DFT results

compound & symmetry & case & functional & calculated smallest direct gap [eV] \\
\hline
Ta$_{3}$VO$_{10}$ & Pmm2 & on the lattice of Ta3NbO10 & PBE+U & 1.613 \\